Computed values

According to r²SCAN, ScRh<sub>3</sub>O<sub>6</sub> (No. 12) has a mass per unit volume of 6.54 g/cm³, an energy relative to competing phases of 89 meV per atom and a cohesive energy of 5.29 eV per atom.